| Compound | Space group | Functional | Remark | Mixing energy relative to SrTe and SrSe in the Fm-3m structure [meV per atom] |
|---|---|---|---|---|
| Sr4Te3Se | Pm-3m | rSCAN | doubtful: it includes the strain energy of another functional's geometry | 30.08 |